formula	case	theory	remark	stable charge across the gap of amorphous Si3N4 [e]
a Si dangling bond (backed by two N and one O) with added Cl near the interface of SiO2 on Si3N4	0.7 Å into the amorphous Si3N4 from interface 2	HSE06	one site in one model; shallow levels aren't counted; a lower structure may be missing	0.00